According to DFT-r2SCAN, HfNiGa in P-62m has a total magnetic moment per atom of 0.00 μ_B/atom.

At the r2SCAN+rVV10 level, YZrI<sub>6</sub> in P2/m shows a volume of 40.0 Å³ per atom.